First-principles data

Mo3Si in Pm-3n, vacancy-assisted tungsten migration, Mo-site substitutional–vacancy pair, vacancy also on the Mo site by r²SCAN => q_Bader(W) at the transition state 0.08 e, local magnetic moment on W in the transition state 0 μ_B, relaxation volume at the saddle point -1.8 Å³, shortest W–Mo separation in the transition-state geometry 2.46 Å, shortest W–Si separation in the transition-state geometry 2.62 Å
Ru(0001), with a quarter layer of O in hcp hollows (2×2), W atom (bonded to 5 Cl, and to O of the surface) of intact adsorbed WCl5, coverage 0.99 per nm² by r2SCAN on r2SCAN+rVV10 geometries => ground-state Bader charge of W 2.03 e, atoms-in-molecules (AIM) charge on W with the core vacancy present and its charge counted 1.66 e, W local magnetic moment (spin part, ground state) 0.88 μ_B, local spin magnetic moment on W in the core-hole state 1.43 μ_B, change in adsorbate Bader electron population from the ground state to the core-hole state (overestimates electron transfer) 1.14
bare W(110), surface W atom (bonded to 10 W, and to C and Al of the adsorbate; 0.1 Å above the adsorbate-free surface's top heavy atom) beside intact adsorbed AlMe2Cl, coverage 0.88 per nm² by r2SCAN on r2SCAN+rVV10 geometries (remark: at best metastable, as a reacted form is lower) => ground-state Bader charge of W 0.12 e, atoms-in-molecules (AIM) charge on W with the core vacancy present and its charge counted -0.50 e
Pd2Si in P-62m, tungsten-for-palladium substitution (W_Pd), energetically preferred site among the inequivalent ones by r²SCAN => W Bader charge 0.65 e, W site moment, m(W) 0 μ_B, trace of the relaxation volume tensor 1.5 Å³, shortest W-Si interatomic distance 2.61 Å, shortest W-Pd interatomic distance 2.81 Å